We ran PBEsol ΔSCF on r²SCAN+rVV10 geometries on a surface Pt atom (bonded to 9 Pt, and to N and Hf of the adsorbate; 0.3 Å above the adsorbate-free surface's top heavy atom) beside the adsorbed product of the step Hf(NMe2)4 → Hf(NMe2)3* + NMe2* on bare Pt(111) (coverage 0.94 per nm²) (remark: its lab check passed, but had no case like this; the program warned about the relaxation's electronic state; the product may have lower forms) and found that its BE(Pt 4f7/2) relative to the Fermi edge with single-line experimental calibration is 71.27 eV and its Pt 4f7/2 CLS relative to the substrate component is 0.21 eV.